Calculated properties

* CO (space group Fm-3m, no. 225): rev-vdW-DF2 energy of formation 2.12 eV per atom
* GaScO$_3$ (space group R3m, no. 160): DFT-LDA (remark: doubtful: it includes the strain energy of another functional's geometry) energy of formation -2.80 eV per atom
* V$_2$Mn$_3$CoSi$_2$ (space group R3m, no. 160): MACE-MPA-0 (machine-learned potential) energy of formation -0.54 eV per atom
* ZrSnPt$_2$Se$_8$ (space group C2/m, no. 12): PET-OMat-S (machine-learned potential) (remark: doubtful: it includes the strain energy of another functional's geometry) energy of formation -0.60 eV per atom
* CsK$_2$AsO$_4$ (space group I-42m, no. 121): HSE energy of formation -1.75 eV per atom
* ordered Ti$_{0.5}$Hf$_{2.5}$Ta$_2$ (space group P4/mmm, no. 123): GGA-PBEsol energy of formation 0.18 eV per atom
* Tl$_3$AsSeS$_2$ (space group Cm, no. 8): optB88-vdW energy of formation -0.40 eV per atom
* Mn3CuPtNi7 (space group Pmmm): AM05 (remark: doubtful: it includes the strain energy of another functional's geometry) energy of formation -0.10 eV per atom
* C$_4$H$_8$N$_2$Se$_4$ (space group C2/m, no. 12): MACE-MPA-0 (machine-learned potential) (remark: doubtful: it includes the strain energy of another functional's geometry) energy of formation -0.04 eV per atom
* ordered Ba$_{0.5}$Sr$_{0.5}$AuSF (space group P4mm, no. 99): r²SCAN energy of formation -2.10 eV per atom
* NbSiC2 (space group P63mc): DFT-LDA (remark: doubtful: it includes the strain energy of another functional's geometry) energy of formation 0.15 eV per atom
* scheelite-type PbWO$_4$: r²SCAN (remark: doubtful: it includes the strain energy of another functional's geometry) energy of formation -2.09 eV per atom [measured: formation enthalpy -1121.3 kJ/mol (tetragonal, 298 K)]